Simulation summary

tetragonal Fe$_9$NiPd$_2$ [P4/mmm] by EAM (force field) (remark: doubtful: it relaxed to a cell whose proportions differ from the given one's by over 8%) => elastic constant C44 107.5 GPa, Poisson's ratio (Hill average) 0.327, longitudinal speed of sound in a polycrystal 5.468 km/s, transverse speed of sound in a polycrystal 2.773 km/s, elastic Debye temperature 402.9 K
trigonal AgLaOTe [P3m1] by SevenNet-l3i5+D3(BJ) (machine-learned potential) => elastic constant C44 5.98 GPa, Poisson's ratio (Hill average) 0.420, longitudinal speed of sound in a polycrystal 3.382 km/s, transverse speed of sound in a polycrystal 1.254 km/s, elastic Debye temperature 144.2 K